Calculated properties

Co(CO)₃(NO) adsorbed on the amorphous SiO₂ surface carrying 4.1 OH per square nanometre, adsorbed without dissociation, 0.69/nm² by rev-vdW-DF2//r2SCAN+rVV10 (remark: the same calculation in r2SCAN+rVV10 missed its lab check; one small patch, and a learned potential made the glass; the surface is metastable, as it has a lower form) → binding energy to the surface (negative if bound) -0.57 eV